Calculated properties

gaseous Si(NH2)(OMe), name: amido(methoxo)silicon | ωB97M-V without VV10//ωB97X-D3(BJ) (remark: not checked against measurements) | mean static electronic polarisability: 8.72 Å³
SiI<sub>2</sub>CH<sub>3</sub> on Si-terminated C54-TiSi<sub>2</sub>(111) | rev-vdW-DF2 | q<sub>Bader</sub>(ads): -0.37 e | work-function difference between the surface with and without the adsorbate, one adsorbate per 1.36 nm²: 0.21 eV | harmonic ν<sub>max</sub> of the adsorbate: 3034 cm^-1
splitting of the Si–O linkage of Si(NH<sub>2</sub>)(OH)<sub>2</sub>-OSiH<sub>3</sub> (a molecular model of silicon oxynitride) by a molecule of HF in aqueous media, associative pathway, 3 additional explicit waters, etchant concentration 1 mol/L | r2SCAN-D4/SMD//B3LYP-D4 (remark: this method missed its lab check) | reactant-complex free energy at 25 °C, referenced to the free reactants: -6.9 kJ mol⁻¹ | ΔG of TS1 for Si-F bond formation at 25 °C with respect to the separate reactants: 3.4 kJ mol⁻¹ | G(first intermediate, adduct) − G(separated reactants) at 25 °C: -45.3 kJ mol⁻¹ | Gibbs free energy of TS2 (Si–O bond formation) relative to the separated reactants at 25 °C: 0.8 kJ mol⁻¹ | relative Gibbs energy of the adduct INT2 (25 °C, separated reactants as zero): -6.8 kJ mol⁻¹ | ΔG(TS3, 3 H transfers) vs. separated reactants at 25 °C: 16.8 kJ mol⁻¹
a-InGaZnO (In:Ga:Zn = 1:1:2), Ga atom (bonded to 4 O at 1.84 to 1.91 Å), quenched, defect-free, sample ID 6 | r2SCAN with semicore states (remark: such values missed their lab check; a learned potential made the glass) | ⁷¹Ga quadrupole coupling C_Q (eQV_zz/h): 7.1 MHz
Si(100)-(2×1), with one H on each dimer atom, surface Si atom (bonded to H and 2 Si, and to Ga of the adsorbate; 0.2 Å above the adsorbate-free surface's top heavy atom) beside reacted GaMe3 (split into C2H6Ga (on Si) and CH3 (on Si)), coverage 0.85 per nm² | r2SCAN+rVV10 (remark: other products may be lower) | bond distance R(Si–H): 1.51 Å | bonded Si–Si distance: 2.36 Å | Si–Ga bond length to the adsorbate: 2.41 Å
Ir(111) surface with a 1/4 ML (2×2) oxygen overlayer in fcc hollow sites, C atom (in C2H5O; bonded to 3 H and C) of reacted Si(OEt)4 (split into C6H15O3Si (on Ir and O) and C2H5O (on Ir)), surface coverage 0.98 nm⁻² | r2SCAN on r2SCAN+rVV10 geometries (remark: other products may be lower) | Bader charge on C in the ground state: 0.00 e | C Bader charge (core-hole state, incl. hole charge): -1.11 e | gain in QTAIM electron population of the adsorbate due to the core hole (exaggerates the charge transfer): 0.44
4H-silicon carbide, (Cl<sub>C</sub>–O<sub>i</sub>) defect complex, 4H polytype, charge +3, C1 symmetry, local vibrational mode: the only one, an asymmetric C-O-Si stretch | DFT (r2SCAN) (remark: the structure may be metastable in r2SCAN) | fractional contribution of the defect's oxygen atom to the kinetic energy of the mode: 0.55 | fraction of the mode's kinetic energy on a C atom 1.43 Å from the defect's O atom: 0.37 | fraction of the mode's kinetic energy on a Si atom 1.62 Å from the defect's O atom: 0.04 | vibration angle of the defect's O atom with respect to the c-axis: 71 degrees
isolated neutral Na–Mo diatomic system, lowest-energy spin-unrestricted solution found | scalar-relativistic r2SCAN | N↑ − N↓ at 0.5 Å separation: 3 | N↑ − N↓ at 0.6 Å separation: 1 | N↑ − N↓ at 0.7 Å separation: 1 | N↑ − N↓ at 0.8 Å separation: 1 | N↑ − N↓ at 0.9 Å separation: 1 | N↑ − N↓ at 1 Å separation: 1
InGaZnO<sub>4</sub> with an amorphous structure, O atom (neighbours Zn at 1.94 Å (which has 4 O), Zn at 2.04 Å (4 O), In at 2.16 Å (5 O), In at 2.17 Å (6 O); 3.98 Å from the defect) at an O vacancy (charge 0; the missing O was bonded to 1 In, 1 Ga and 1 Zn; nearest metals Zn at 1.6 Å, Ga at 1.9 Å, In at 1.9 Å, Ga at 2.6 Å and Ga at 3.0 Å) | DFT (r2SCAN) (remark: such values missed their lab check; a learned potential made the glass) | nuclear quadrupole coupling constant C_Q of ¹⁷O: -2.80 MHz | electric-field-gradient (EFG) asymmetry η: 0.12
orthorhombic HfSi (hafnium monosilicide) (Pnma, no. 62), (111) surface plane, outer planes as cut: Si/Hf/Si/Hf at depths of 0.0/0.7/0.8/1.1 Å, axes: 6.9 × 3.8 × 5.2 Å | rev-vdW-DF2 (remark: not checked against measurements) | surface formation energy: 2.0 J/m2
2H-MoS2 (P63/mmc), interstitial Ru | hybrid DFT (HSE06) | shortest Ru–S bond length, q = +2: 2.39 Å | shortest Ru–S bond length, q = 0: 2.21 Å | shortest Ru–S bond length, q = -1: 2.18 Å | shortest Ru–S bond length, q = -2: 2.17 Å
amorphous Ga-Zn oxide (Ga:Zn = 2:1), Ga atom (bonded to 4 O; 3.34 Å from the defect) at an O vacancy (charge 0; the missing O was bonded to 2 Ga and 1 Zn; nearest metals Ga at 1.5 Å, Ga at 1.7 Å, Zn at 2.2 Å, Ga at 3.2 Å and Ga at 3.3 Å) | DFT (r2SCAN) (remark: not checked against measurements; a learned potential made the glass; with the core hole its sign may differ) | initial-state Ga 1s binding energy relative to the average for gallium in the defect-free film: -0.14 eV | Ga 1s BE shift (initial state only, same atom, defective minus pristine): -0.09 eV
Ru(CH<sub>2</sub>CHCH<sub>2</sub>)<sub>2</sub>* → Ru(CH<sub>2</sub>CHCH<sub>2</sub>)(CH<sub>2</sub>CHCH)* + H* on Ru(0001) | rev-vdW-DF2 (remark: the barrier may be far too high, as the path may not begin at the reactant's lowest pose) | C-H bond length in the transition state (breaking bond): 1.41 Å | magnitude of the TS imaginary frequency with the slab atoms held fixed: 692 cm^-1 | transition-state net Bader charge of the adsorbate: -0.34 e | E<sub>ZPE</sub>(TS) − E<sub>ZPE</sub>(IS): -0.06 eV
ClF<sub>3</sub> adsorbed on H-terminated Ge(100)-(2×1) with one H per dimer atom, coverage 0.78 per nm², reacted: split into FCl (on H) and 2 × F (on Ge), 2 Cl-F bonds opened | ωB97M-V//r2SCAN+rVV10 (remark: not checked against measurements; other products may be lower) | reaction energy for chemisorption from the gas, with reaction at the surface (negative = exothermic): -5.31 eV
N–O bond scission of NO* to N* + O* over the Al termination of RuAl(100) | rev-vdW-DF2 | N-O bond length in the transition state (breaking bond): 1.72 Å | magnitude of the TS imaginary frequency with the slab atoms held fixed: 264 cm^-1 | transition-state net Bader charge of the adsorbate: -2.53 e | E<sub>ZPE</sub>(TS) − E<sub>ZPE</sub>(IS): -0.03 eV
polar orthorhombic (Pca21) ZrO<sub>2</sub> with Pr on 6.25% of the cation sites and compensating vacancies on 1.56% of the O sites, stress-free, one Zr<sub>30</sub>Pr<sub>2</sub>O<sub>63</sub> SQS, monodomain, 1 = long axis, 3 = polarization direction with fluorite as the nonpolar reference | r2SCAN+rVV10 (remark: not checked against measurements) | piezoelectric tensor component e<sub>33</sub>: -1.74 C/m2 | piezoelectric tensor component e<sub>31</sub>: -1.58 C/m2 | piezoelectric tensor component e<sub>32</sub>: -1.95 C/m2 | piezoelectric tensor component e<sub>15</sub>: -0.26 C/m2 | piezoelectric tensor component e<sub>24</sub>: 0.69 C/m2
[Al(H<sub>2</sub>O)<sub>6</sub>]³⁺(aq) + C<sub>3</sub>H<sub>6</sub>NO<sub>2</sub>⁻(aq) ⇌ [Al(C<sub>3</sub>H<sub>7</sub>NO<sub>2</sub>)(OH)(H<sub>2</sub>O)<sub>4</sub>]²⁺(aq) + H<sub>2</sub>O, ligand, in any protonation state: β-alaninate | PBE0-D3(BJ)/SMD//B3LYP-D4 with no outer waters (remark: the same calculation in ωB97M-V/SMD missed its lab check; the method's mean absolute error on like measurements is 8.8 log units) | log10 K<sub>assoc</sub> at T = 25 °C: 22.9
free-standing (110) slab of tetragonal (P42/nmc) HfO<sub>2</sub> with 7 cation layers, hkl relative to a 3.6 Å × 3.6 Å × 5.2 Å cell, unpassivated, symmetry enforced | HSE06 on r2SCAN+rVV10 geometries (remark: this method missed its lab check; keeps its phase only while its symmetry is held; the k-mesh can miss a band edge) | ionisation energy I from bulk E<sub>v</sub> (mean of top and bottom faces): 9.06 eV
gas-phase reaction e + MnBr(CO)<sub>2</sub> → CO⁺ + MnBr(CO) + 2e | B2GP-PLYP-D3(BJ)//ωB97X-D3(BJ) (remark: not checked against measurements; spin-contaminated) | minimum energy thermochemically required for the reaction at 0 K: 14.74 eV
monoclinic zirconia, Ge<sub>Zr</sub> defect, spin state with total moment 1 μB for defect charge +1 and 0 μB for defect charge 0 | DFT (r2SCAN) (remark: such barriers missed their lab check, and real ones can be far lower) | height of the crossing point above the initial-state minimum in the configuration coordinate diagram, electron capture at q = +1: 2.02 eV
aqueous cleavage of the Si-N bond of Si(NH2)2F-NHSiH3 (a cluster model of silicon nitride) by NH2OH (by its O), associative pathway, 3 additional explicit waters, etchant concentration 1 mol/L | ωB97M-V/SMD//B3LYP-D4 (remark: this method missed its lab check; the change with temperature is unreliable; probably overstates the barrier, as another protonated group would leave first; ωB97M-V's Si-N barriers are far below those from measured etch rates) | effective activation Gibbs energy at 80 °C (maximum rise above the lowest preceding minimum, reactants included): 61.6 kJ mol⁻¹ | log10 of the pseudo-first-order Eyring rate constant per bond in s⁻¹ at 80 °C and 1 mol/L etchant: 3.8
lone Ag atom on a substrate-free pristine InSe single layer | RPBE on r2SCAN+rVV10 geometries (remark: not checked against measurements) | penetration barrier through the sheet from the landing site: 1.20 eV
bare TiN(100) surface versus an amorphous Al<sub>2</sub>O<sub>3</sub> surface with 7.2 OH per nm², initial uptake of WCl5 after the inhibitor aniline (100 Pa; a layer with a one-molecule gap in each cell wherever it stays), 10 Pa precursor partial pressure | transition-state theory on rev-vdW-DF2//r2SCAN+rVV10 (no better than guessing on published processes) (remark: this method missed its lab check on sticking probabilities; first steps on ideal surfaces, not a film's selectivity; one patch of a glass that a learned potential made; the slab has a lower form; this approach missed its lab check on selectivity; uptake on TiN(100) is rough) | log10 of the uptake rate on TiN(100) over that on Al<sub>2</sub>O<sub>3</sub> at 250 °C: 0.0
amorphous Ga2O3, Ga atom (bonded to 5 O; 3.24 Å from the defect) at interstitial H (charge -1; as a hydroxyl; nearest metals Ga at 2.4 Å, Ga at 2.4 Å, Ga at 2.5 Å, Ga at 2.8 Å and Ga at 3.2 Å) | LAK on r2SCAN geometries (remark: such values missed their lab check; a learned potential made the glass; metals trap two of the electrons, and in HSE06 such forms are almost never as stable as charge +1; includes a lasting rearrangement of the glass) | ⁷¹Ga quadrupole coupling C_Q (eQV_zz/h): 19.1 MHz